Calculated properties

According to PET-MAD, the (11-2) face of monoclinic Fe2Ni3 intermetallic in C2/m has a MLIP molecular adsorption energy of H2 (MLIP-relaxed structures) of -0.96 eV.

At the PET-MAD level, the (10-110) face of rhombohedral Mg4Ag5In intermetallic in R-3m shows a MLIP molecular adsorption energy of H2 (MLIP-relaxed structures) of -0.05 eV.

At the PET-MAD level, the (111) face of cubic Zr4Zn2N (zirconium zinc nitride) in Fd-3m shows a MLIP molecular adsorption energy of H2 (MLIP-relaxed structures) of -0.43 eV.

At the PET-MAD level, the (111) face of η-CCr3Nb3 shows a MLIP molecular adsorption energy of H2 (MLIP-relaxed structures) of -0.32 eV.

At the PET-MAD level, the (100) face of cubic HfSe2 (hafnium diselenide) in Fd-3m shows a MLIP molecular adsorption energy of H2 (MLIP-relaxed structures) of -0.17 eV.